DFT results

GaN(0001) with 0.75 ML NH₂ and 0.25 ML NH₃ together capping every top Ga atom, surface N atom (bonded to 3 H and Ga; donating 2 H bonds to N, donating an H bond to O; 0.1 Å below the adsorbate-free surface's top heavy atom) beside reacted acetic acid (split into C2H3O2 (with no bond to the surface) and H (on N)), surface concentration Γ = 0.95 nm⁻²
functional: r²SCAN ΔSCF on r²SCAN+rVV10 geometries
remark: its lab check passed, but had no case like this; the slab has an unscreened polarization field; other products may be lower
final-state (screening) part of the N 1s shift (relative to the substrate's own line): 1.54 eV